Computed values

With SevenNet-0 (machine-learned potential), we obtain for MnPt2Sb (I4/mmm) (remark: doubtful: it relaxed to a cell whose proportions differ from the given one's by over 8%) a C11 of 129.6 GPa, a C12 of 130.3 GPa, a C13 of 132.4 GPa, a C33 of 201.5 GPa and a C44 of -16.11 GPa.

Calculations on Sr₂Al₂O₅ (P4/mmm) with rigid-ion Morse (force field) yield a C11 of 173.6 GPa, a C12 of 201.2 GPa, a C13 of 76.14 GPa, a C33 of 216.4 GPa and a C44 of 71.57 GPa.

With PBEsol, we obtain for Ti6N6TeS2 (P-31m) (on the lattice of Zr6N6TeS2) a C11 of 107.7 GPa, a C12 of 34.22 GPa, a C13 of 23.78 GPa, a C33 of 87.78 GPa and a C44 of -26.62 GPa.

With MACE-MPA-0 (machine-learned potential), we obtain for ScAuTe2 (R-3m) (remark: doubtful: the cell is unstable against strain in DFT) a C11 of 75.78 GPa, a C12 of 48.89 GPa, a C13 of 50.69 GPa, a C33 of 77.25 GPa and a C44 of -42.61 GPa.

With HSE06, we obtain for YFe₂CoC (P4/mmm) (remark: doubtful: the cell is unstable against strain in DFT) a C11 of 242.2 GPa, a C12 of 66.62 GPa, a C13 of 77.39 GPa, a C33 of 210.0 GPa and a C44 of -128.2 GPa.

With EAM (force field), we obtain for AgCu2Al3 (P-3m1) a C11 of 73.37 GPa, a C12 of 68.19 GPa, a C13 of 52.60 GPa, a C33 of 153.8 GPa and a C44 of -0.83 GPa.

With PET-MAD-S 1.6 (machine-learned potential), we obtain for Ag2Au2Sn (P3m1) a C11 of 77.77 GPa, a C12 of 89.06 GPa, a C13 of 71.20 GPa, a C33 of 101.6 GPa and a C44 of 10.19 GPa.

Calculations on Ir₃Mg₄ (R3̄m) with PET-OMat-S (machine-learned potential) (remark: doubtful: it relaxed to a cell whose proportions differ from the given one's by over 8%) yield a C11 of 163.4 GPa, a C12 of 109.5 GPa, a C13 of 64.51 GPa, a C33 of 154.0 GPa and a C44 of 14.22 GPa.